Computed values

zinc-blende aluminum arsenide in F-43m, cubic, Be-Be pair (Be_Al–Be_Al), lowest-energy structure taken separately for each charge
functional: HSE06 hybrid DFT
remark: the pair may not be bound; a charge isn't stable at this strain; not checked against measurements
(-1/-2) transition level above the valence band maximum under +2% biaxial (001) in-plane strain, for the lowest-energy orientation: 0.339 eV

diamond-cubic germanium, substitutional Tc (Tc_Ge), lowest-energy structure taken separately for each charge
functional: HSE06 hybrid DFT
remark: a charge isn't stable at this strain
(0/-1) transition level above the valence band maximum under +2% biaxial (001) in-plane strain, for the lowest-energy orientation: -0.046 eV